DFT results

orthorhombic Sm2CrNiSi4 (space group Pmmn), double counting: fixed, bands: r2scan, kelvin: 600 | r2SCAN+DMFT at 600 K with a fixed double counting (remark: 4f levels left out) | spectral weight on magnetic ions normalised to the total at the poorer edge of the DMFT energy gap, assigned 0 if there is no gap or a broad band sets it: 0.00 %